Calculations on AuTe2Zr (space group Amm2) with r²SCAN+rVV10 yield a principal EFG component V_zz at the Zr site of -2.26 ×10²¹ V/m², an asymmetry parameter of the electric field gradient at Zr of 0.95, a magnitude of the Zr quadrupole coupling constant of 9.63 MHz and a Zr NQR frequency ν_NQR (highest line) of 2.57 MHz. Calculations on Ag2CaGa2 (space group P4/nmm) with r²SCAN yield a NN Ag–Ga separation of 2.53 angstrom and a NN Ca–Ag separation of 3.27 angstrom. Calculations on CuNb6Ni (space group I4/mmm) with r²SCAN yield a 4d-projected local density of states at the Fermi level per eV per niobium atom of 0.98, a 3d-projected local density of states at the Fermi level per eV per nickel atom of 0.89 and a 3d-projected local density of states at the Fermi level per eV per copper atom of 0.21. Calculations on InPt6Zn (space group P4/mmm) with r²SCAN yield a product of resistivity and electron mean free path along the least favourable axis of 9.07 ×10⁻¹⁶ Ω m².